Calculated properties

reaction CuH* → Cu* + H* on Al/Cu-terminated θ-CuAl2(101) by harmonic transition-state theory on RPBE//rev-vdW-DF2 => lg(k_fwd/s⁻¹) at 200 °C 12.4, lg(k_fwd/s⁻¹) at 300 °C 12.5, lg(k_fwd/s⁻¹) at 400 °C 12.6, log10 of the backward rate constant in site⁻¹ s⁻¹ at 300 °C and unit coverages 10.8
decomposition of surface-bound SiH2Cl2 to surface-bound SiH2Cl and Cl on Si-terminated CoSi2(111) bearing an Cl precoverage of 9.0 per nm², 1.12 nm² surface supercell by harmonic transition-state theory on RPBE//rev-vdW-DF2 (remark: the surface itself rearranges; the barrier may be too high, as the path starts above the reactants' lowest state; may include a further rebuilding of the surface; the reactant is unbound in this method, so this means little) => lg(k_fwd/s⁻¹) at 200 °C -43.8, lg(k_fwd/s⁻¹) at 300 °C -34.3, lg(k_fwd/s⁻¹) at 400 °C -27.7
reaction Al(CH3)3* → Al(CH3)2* + CH3* on Al-terminated γ-TiAl(110) precovered with 3.7 CH3CH(CH3)O per nm², 1.37 nm² surface supercell by harmonic transition-state theory on r²SCAN+rVV10//rev-vdW-DF2 (remark: the same calculation in rev-vdW-DF2 missed its lab check on clean surfaces' barriers; an adsorbed state may be short-lived; it may split as it lands; the layer rearranges into a higher form than its reference, and a lower one may exist; the search may have missed a lower arrangement of the layer; the barrier may be far too high, as the top wasn't joined to the reactant; no saddle, as the path falls straight to the products; the slab's lower magnetic state isn't used) => lg(k_fwd/s⁻¹) at 200 °C 5.9, lg(k_fwd/s⁻¹) at 300 °C 6.5, lg(k_fwd/s⁻¹) at 400 °C 7.0
CH3CH(CH2)CH3 ligand loss, Al(CH3CH(CH2)CH3)2(C5H4Et)(ads) → Al(CH3CH(CH2)CH3)(C5H4Et)(ads) + CH3CH(CH2)CH3(ads), on the mixed Al/Ru-terminated RuAl(110) surface by harmonic transition-state theory on rev-vdW-DF2 (remark: this method missed its lab check on barriers; an adsorbate's ring lies on the surface, and has nearly left its metal) => lg(k_fwd/s⁻¹) at 200 °C 10.3, lg(k_fwd/s⁻¹) at 300 °C 10.9, lg(k_fwd/s⁻¹) at 400 °C 11.3, log10 of the backward rate constant in site⁻¹ s⁻¹ at 300 °C and unit coverages 7.6
the reaction MoCp2Cl2* → MoCpCl2* + (Cp)* on Mo(110) precovered with 1.7 (Cp) per nm², 1.75 nm² cell by harmonic transition-state theory on r²SCAN+rVV10//rev-vdW-DF2 (remark: the same calculation in rev-vdW-DF2 missed its lab check on clean surfaces' barriers; an adsorbed state may be short-lived; the path may rise further; only an estimate, as no saddle converged; may be too fast, as any rise to the separated fragments isn't counted) => lg(k_fwd/s⁻¹) at 200 °C 5.4, lg(k_fwd/s⁻¹) at 300 °C 6.6, lg(k_fwd/s⁻¹) at 400 °C 7.4
dissociation of adsorbed Al(CH3)F into adsorbed Al(CH3) and F on Rh(100) by harmonic transition-state theory on optB88-vdW//rev-vdW-DF2 (remark: the same calculation in rev-vdW-DF2 missed its lab check on barriers) => lg(k_fwd/s⁻¹) at 200 °C 2.7, lg(k_fwd/s⁻¹) at 300 °C 4.5, lg(k_fwd/s⁻¹) at 400 °C 5.8, log10 of the backward rate constant in site⁻¹ s⁻¹ at 300 °C and unit coverages 10.7
elementary step TiF2* → TiF* + F* on the Al termination of Al3Ti(110) at 10.7 nm⁻² C precoverage, 1.4 nm² surface supercell by harmonic transition-state theory on RPBE//rev-vdW-DF2 (remark: the surface itself rearranges; the layer rearranges into a lower form than its reference; an adsorbed state may be short-lived; the layer has a lower arrangement that the search missed; the saddle has no imaginary mode on a rigid slab; counts from the reactant's rearranged layer; the top may be too high, as its layer is in a higher form than the reactant's; may include a further rebuilding of the surface; the saddle is mainly another motion than the bond's breaking) => lg(k_fwd/s⁻¹) at 200 °C 9.2, lg(k_fwd/s⁻¹) at 300 °C 9.8, lg(k_fwd/s⁻¹) at 400 °C 10.3
reaction dmap* → CH3N(CH3)CH2C(CH3)O* + H* on Ni/Si-terminated NiSi(111) precovered with 10.4 O per nm², 1.16 nm² cell, dmap: 1-dimethylamino-2-propoxide by harmonic transition-state theory on r²SCAN+rVV10//rev-vdW-DF2 (remark: the same calculation in rev-vdW-DF2 missed its lab check on clean surfaces' barriers; the surface itself rearranges; the layer rearranges into a lower form than its reference; the layer has a lower arrangement that the search missed; counts from the reactant's rearranged layer; the search may have missed a lower arrangement of the layer; may include a further rebuilding of the surface) => lg(k_fwd/s⁻¹) at 200 °C -4.7, lg(k_fwd/s⁻¹) at 300 °C -1.6, lg(k_fwd/s⁻¹) at 400 °C 0.7
reaction Ru(cyclo[CH2CHCHCHCHCH])(PhEt)* → Ru(PhEt)* + cyclo[CH2CHCHCHCHCH]* on Ru(10-11), PhEt: ethylbenzene by harmonic transition-state theory on RPBE//rev-vdW-DF2 (remark: an adsorbate's ring lies on the surface, and has nearly left its metal; the saddle is mainly another motion than the bond's breaking) => lg(k_fwd/s⁻¹) at 200 °C 9.4, lg(k_fwd/s⁻¹) at 300 °C 10.0, lg(k_fwd/s⁻¹) at 400 °C 10.5
elementary step MoBr4* → MoBr3* + Br* on the Si termination of tetragonal MoSi2(112) at 5.6 nm⁻² I precoverage, 1.24 nm² surface supercell by harmonic transition-state theory on r²SCAN+rVV10//rev-vdW-DF2 (remark: the same calculation in rev-vdW-DF2 missed its lab check on clean surfaces' barriers; the surface itself rearranges; the layer rearranges into a higher form than its reference, and a lower one may exist; the search may have missed a lower arrangement of the layer; may be too fast, as any rise to the separated fragments isn't counted) => lg(k_fwd/s⁻¹) at 200 °C 0.2, lg(k_fwd/s⁻¹) at 300 °C 2.3, lg(k_fwd/s⁻¹) at 400 °C 3.8, log10 of the reactive uptake coefficient at 300 °C, excluding site blocking by the layer -15.9
surface reaction Zr(C2H5)Cl3* + H* → ZrCl3* + C2H6* on D0₂₃-structured ZrAl3(110) terminated by Al by harmonic transition-state theory on RPBE//rev-vdW-DF2 (remark: the saddle is only one stage's, and another may be higher; DFT didn't follow the whole path) => log10 of the forward rate constant in s⁻¹ at 200 °C, per site at unit coverages 7.1, log10 of the forward rate constant in s⁻¹ at 300 °C, per site at unit coverages 8.3, log10 of the forward rate constant in s⁻¹ at 400 °C, per site at unit coverages 9.1, log10 of the backward rate constant in site⁻¹ s⁻¹ at 300 °C and unit coverages 4.4
step cyclo[C(CH3)(SiI)CHCHCHCH]* → cyclo[C(CH3)(Si)CHCHCHCH]* + I* on silicon-terminated HfSi(210) (axes b < c < a) by harmonic transition-state theory on RPBE//rev-vdW-DF2 (remark: no saddle, as the path falls straight to the products) => lg(k_fwd/s⁻¹) at 200 °C 10.1, lg(k_fwd/s⁻¹) at 300 °C 10.5, lg(k_fwd/s⁻¹) at 400 °C 10.8, log10 of the backward rate constant in site⁻¹ s⁻¹ at 300 °C and unit coverages 11.2
Al(N,N'-diisopropylacetamidinate)(CH3)2* → Al(CH3)2* + N,N'-diisopropylacetamidinate* on Al-terminated NiAl(100), iPr-amd: N,N'-diisopropylacetamidinate by harmonic transition-state theory on RPBE//rev-vdW-DF2 (remark: the reactant is unbound in this method, so this means little) => lg(k_fwd/s⁻¹) at 200 °C 8.8, lg(k_fwd/s⁻¹) at 300 °C 9.7, lg(k_fwd/s⁻¹) at 400 °C 10.3
the reaction Ta(N(CH3)2)5(NH3)* → Ta(N(CH3)2)5(NH2)* + H* on N-terminated ε-TaN(10-11) by harmonic transition-state theory on RPBE//rev-vdW-DF2 (remark: further bonds break past the saddle) => lg(k_fwd/s⁻¹) at 200 °C 2.5, lg(k_fwd/s⁻¹) at 300 °C 4.3, lg(k_fwd/s⁻¹) at 400 °C 5.6, log10 of the backward rate constant in site⁻¹ s⁻¹ at 300 °C and unit coverages 1.4
decomposition of surface-bound SiH2Cl2 to surface-bound SiH2Cl and Cl on Si-terminated TaSi2(10-12) bearing an Cl precoverage of 9.2 per nm², 1.53 nm² surface supercell by harmonic transition-state theory on RPBE//rev-vdW-DF2 (remark: the surface itself rearranges; the layer rearranges into a lower form than its reference; it may split as it lands; the layer has a lower arrangement that the search missed; counts from the reactant's rearranged layer; the top may be too high, as its layer is in a higher form than the reactant's; may include a further rebuilding of the surface; the layer is metastable; only an estimate, as no saddle converged; the reactant is unbound in this method, so this means little) => lg(k_fwd/s⁻¹) at 200 °C -32.1, lg(k_fwd/s⁻¹) at 300 °C -24.8, lg(k_fwd/s⁻¹) at 400 °C -19.6
TiBr4* dissociation to TiBr3* and Br* on N(CH3)2-precovered (3.7 nm⁻²), Si-terminated C54-TiSi2(111), 1.36 nm² surface supercell by harmonic transition-state theory on optB88-vdW//rev-vdW-DF2 (remark: the same calculation in rev-vdW-DF2 missed its lab check on clean surfaces' barriers; an adsorbed state may be short-lived; the surface itself rearranges; the layer rearranges into a higher form than its reference, and a lower one may exist; the barrier may be far too high, as the top wasn't joined to the reactant; no saddle, as the path falls straight to the products; may be too fast, as any rise to the separated fragments isn't counted) => lg(k_fwd/s⁻¹) at 200 °C -1.8, lg(k_fwd/s⁻¹) at 300 °C 0.5, lg(k_fwd/s⁻¹) at 400 °C 2.2